{"formula": "CoCl3", "sg": "C2/m", "case": "nanosheet, 1-layer", "xc": "rVV10", "cleavage energy [J/m2]": 0.29}
{"formula": "ordered Hf0.6Zr0.4Se2", "sg": "C2/m", "case": "nanosheet, number of layers: 2", "xc": "r²SCAN+D3(BJ)", "cleavage energy [J/m2]": 0.38}